PBEsol gives the (10-11) surface of CoCu (R-3m) (8.5 Å film) a magnetic moment of 0.8 μB/atom.

HISS predicts that a neutral Ca vacancy in Ca2Pd9Bi (P4/mmm) (24-atom cell) has an electronic DOS in a window of about ±0.4 eV centered on the Fermi energy of 0.422 states/eV per atom.

HISS predicts that the (100) surface of Ta4NbGe3 (I4/mcm) (10.1 Å film) has a theoretical electronic band gap of 0.0 eV.

vdW-DF gives the (001) surface of BaNi3Ga2 (P-1) (13.9 Å film) (remark: doubtful: it includes the strain energy of another functional's geometry) an E_surf of 0.8 J m-2.

HISS gives a (11-20)-oriented surface of rhombohedral Mg-Sc-Pd-Sn compound MgSc2Pd4Sn (R-3m) (11.4 Å thick) a workfunction of 4.0 eV.

LDA predicts that B20 NiSi (P213) has an electronic DOS in a window of about ±0.4 eV centered on the Fermi energy of 0.350 states/eV per atom.

HSE06 predicts that a (100)-oriented surface of tetragonal scandium nickel germanide (ScNi2Ge2) (I4/mmm) (7.7 Å thick) has an electronic DOS in a window of about ±0.2 eV centered on the Fermi energy of 0.427 states/eV per atom.

OFR2 gives Nb2MoSe2Te4 (P3m1) an electronic DOS in a window of about ±0.4 eV centered on the Fermi energy of 0.625 states/eV per atom.

r²SCAN predicts that rhombohedral Fe-Co compound Fe3Co5 (R-3m) has an electronic DOS in a window of about ±0.4 eV centered on the Fermi energy of 0.663 states/eV per atom, a DOS spin polarization near EF of -59.48 % and a largest local magnetic moment (spin contribution) of 3.063 μ_B.

r²SCAN gives Br at the O position (BrO) (3-fold site) in monoclinic ZnWO4 (sublattice concentration 1/16) a theoretical widest band gap in the vicinity of the Fermi level of 2.556 eV and a theoretical HOMO-LUMO energy gap ΔEHL of 0.403 eV.

HSE06+D3 gives a sheet of NaTaBr6 (C2/m) (1 layer) an average nearest-neighbor distance of 2.561 angstrom, a vertical distance between the top and bottom atoms of 3.619 angstrom, a unit cell dimension a of 8.103 angstrom and a lattice parameter b of 11.16 angstrom.

HSE06 predicts that a (10-10) film of Fe-Al compound Fe3Al (approximately 9 Å in thickness, {10-10}-oriented in the parent hexagonal frame, manganese in place of the outermost iron) has a magnetic moment of 2.1 μB/atom.

r²SCAN gives triclinic Pb3CdSSe3 (P1) a unit cell dimension a of 4.254 angstrom, a lattice parameter b of 7.334 angstrom and a lattice parameter c of 7.385 angstrom.

HISS gives monoclinic hafnium manganese oxide (HfMnO4) (P2/c) (remark: not the ground state) a magnetic moment of 0.5 μB/atom.

r²SCAN gives Hf substituting for Al in AlN (F-43m) (12.5% Hf) a unit cell dimension a of 4.449 angstrom, an average distance from the dopant site to its 4 nearest neighbors of 2.035 angstrom and a change in average atomic volume of 5.516 %.

TM gives cubic Mg-Hf-Fe compound MgHfFe4 (F-43m) an electronic DOS in a window of about ±0.4 eV centered on the Fermi energy of 0.831 states/eV per atom, a DOS spin polarization near EF of -6.50 % and a largest local magnetic moment (spin contribution) of 1.682 μ_B.